r²SCAN run on amorphous InGaZnO4 (cooled at 3 K/ps), Ga atom (bonded to 4 O; 3.34 Å from the defect) at an O vacancy (charge +2; the missing O was bonded to 2 In, 1 Ga and 1 Zn; nearest metals In at 2.0 Å, Zn at 2.1 Å, Ga at 2.3 Å, In at 2.8 Å and In at 2.8 Å) (remark: such values missed their lab check; a learned potential made the glass; includes a lasting rearrangement of the glass) finished: ⁷¹Ga NMR quadrupolar coupling parameter C_Q = 24.3 MHz, electric-field-gradient (EFG) asymmetry η = 0.32